Computed values

formula  space group  method  ΔE_mix vs. P-4m2 AlBN2 and P-4m2 AlBP2 [meV atom⁻¹]
orthorhombic AlBPN  No. 24  LDA  197.6